Calculated properties

crystal & symmetry & system & theory & remark & result \\
\hline
ZnHgMgO$_3$ & P3m1, #156 & - & r2SCAN meta-GGA & - & lowest optical phonon at the zone centre (negative if imaginary) 23.49 cm⁻¹ \\
Zr$_7$P$_4$O$_8$ & P$\bar{1}$, #2 & - & SevenNet-l3i5 (machine-learned potential) & - & lowest optical phonon at the zone centre (negative if imaginary) -93.74 cm⁻¹ \\
MoWS$_2$Se$_2$ & Pm, #6 & -3% (001) biaxial strain & PBE+D3(BJ) & - & lowest optical phonon at the zone centre (negative if imaginary) 131.8 cm⁻¹ \\
α-MoSi2 & I4/mmm & +0.75% biaxial strain in the (110) plane & MACE-MPA-0 (machine-learned potential) & - & lowest optical phonon at the zone centre (negative if imaginary) 242.5 cm⁻¹ \\
Pt$_2$VSi$_3$ & Pmc2$_1$, #26 & - & MACE-MPA-0 (machine-learned potential) & - & lowest optical phonon at the zone centre (negative if imaginary) 49.45 cm⁻¹ \\
Ca$_2$Mg$_4$PBi$_3$ & Cm, #8 & - & PET-MAD-S 1.6+D3(BJ) (machine-learned potential) & - & lowest optical phonon at the zone centre (negative if imaginary) 47.08 cm⁻¹ \\
SbAuNiSn & P3m1, #156 & - & DFT (PBE) & - & lowest optical phonon at the zone centre (negative if imaginary) 70.98 cm⁻¹ \\
SiGe & P-3m1 & - & revPBE & - & lowest optical phonon at the zone centre (negative if imaginary) 48.63 cm⁻¹ \\
Hg$_4$Zn$_2$S$_3$Te$_3$ & P3m1, #156 & - & Stillinger-Weber (force field) & - & lowest optical phonon at the zone centre (negative if imaginary) 21.75 cm⁻¹ \\
Sn$_4$AgAu$_2$Co & P2/m, #10 & - & MACE-MPA-0 (machine-learned potential) & - & lowest optical phonon at the zone centre (negative if imaginary) 20.59 cm⁻¹ \\
Cr$_8$Ti$_2$ZrHf & P3m1, #156 & - & PET-OMat-S (machine-learned potential) & - & lowest optical phonon at the zone centre (negative if imaginary) 111.8 cm⁻¹ \\
ordered Ga$_{0.5}$Al$_{0.5}$P & P$\bar{4}$m2, #115 & ε = +3% along [100], all other strain components zero & DFT (PBEsol) & - & lowest optical phonon at the zone centre (negative if imaginary) 120.9 cm⁻¹; mean electronic relative permittivity 9.629 \\
NiPtMn$_6$N$_2$ & P4/mmm, #123 & - & PET-OMat-S (machine-learned potential) & - & lowest optical phonon at the zone centre (negative if imaginary) 90.64 cm⁻¹ \\
ordered KCl$_{0.5}$Br$_{0.5}$ & R$\bar{3}$m, #166 & -0.5% (0001) biaxial strain & DFT (PBEsol) & - & lowest optical phonon at the zone centre (negative if imaginary) 85.94 cm⁻¹ \\
WHfCSi & R3m, #160 & - & PET-OMAD-S (machine-learned potential) & - & lowest optical phonon at the zone centre (negative if imaginary) 114.1 cm⁻¹ \\
ZrSiCSn & P3m1, #156 & - & PET-OMat-S (machine-learned potential) & doubtful: the cell's symmetry or starting geometry may have kept it from a lower structure & lowest optical phonon at the zone centre (negative if imaginary) 71.39 cm⁻¹ \\
NiPtRu$_2$Si$_4$ & Pm, #6 & - & PET-OMat-S (machine-learned potential) & - & lowest optical phonon at the zone centre (negative if imaginary) 99.85 cm⁻¹ \\
TaVO4 & P21/c & - & MACE-MPA-0 (machine-learned potential) & - & lowest optical phonon at the zone centre (negative if imaginary) 73.10 cm⁻¹ \\
MnMgK$_2$F$_6$ & C2/m, #12 & - & DFT (PBE) & - & lowest optical phonon at the zone centre (negative if imaginary) 81.07 cm⁻¹ \\
B$_4$PAs$_2$Sb & Pmm2, #25 & - & PET-OMAD-S (machine-learned potential) & - & lowest optical phonon at the zone centre (negative if imaginary) 122.9 cm⁻¹ \\
ZrO$_2$ & P4$_2$/nmc, #137 & - & optB88-vdW & - & lowest optical phonon at the zone centre (negative if imaginary) 97.14 cm⁻¹ \\
AgLiS & F$\bar{4}$3m, #216 & - & PBE+D3(BJ) & - & lowest optical phonon at the zone centre (negative if imaginary) 165.1 cm⁻¹ \\
ZrSnS4 & - & sheet, +0.8% uniaxial strain in its plane, at right angles to a shortest lattice vector & r2SCAN meta-GGA & - & lowest optical phonon at the zone centre (negative if imaginary) 43.79 cm⁻¹ \\
LiSbSe$_2$ & - & free-standing 2D crystal & DFT (PBE) & - & lowest optical phonon at the zone centre (negative if imaginary) -63.68 cm⁻¹ \\
Rh$_2$Pb$_2$O$_5$ & P4/mmm, #123 & - & MACE-MPA-0 (machine-learned potential) & - & lowest optical phonon at the zone centre (negative if imaginary) -189.2 cm⁻¹ \\
ordered InP$_{0.5}$As$_{0.5}$ & P$\bar{4}$m2, #115 & - & SevenNet-l3i5+D3(BJ) (machine-learned potential) & - & lowest optical phonon at the zone centre (negative if imaginary) 59.81 cm⁻¹ \\
ordered GaTe$_{0.5}$Se$_{0.5}$ & P6$_3$mc, #186 & +3% biaxial strain parallel to (0001), zero out-of-plane strain & r2SCAN+rVV10 & - & lowest optical phonon at the zone centre (negative if imaginary) 15.05 cm⁻¹ \\
hcp Sc & P63/mmc & - & r2SCAN meta-GGA & - & lowest optical phonon at the zone centre (negative if imaginary) 128.3 cm⁻¹ \\
ordered Cd$_{0.25}$Hg$_{0.75}$S & P3m1, #156 & - & Stillinger-Weber (force field) & - & lowest optical phonon at the zone centre (negative if imaginary) 40.89 cm⁻¹ \\
Ta$_2$Co & Fm$\bar{3}$m, #225 & using the CoCu$_2$ cell parameters & SevenNet-0 (machine-learned potential) & - & lowest optical phonon at the zone centre (negative if imaginary) 142.6 cm⁻¹ \\
AlGa$_2$As$_3$ & P3m1, #156 & -0.8% (10$\bar{1}$0) biaxial strain & DFT (PBE) & - & lowest optical phonon at the zone centre (negative if imaginary) 54.12 cm⁻¹ \\
Li2TaTe2 & P-4m2 & - & PET-OMat-S (machine-learned potential) & doubtful: it relaxed to a cell whose proportions differ from the given one's by over 8% & lowest optical phonon at the zone centre (negative if imaginary) 60.25 cm⁻¹ \\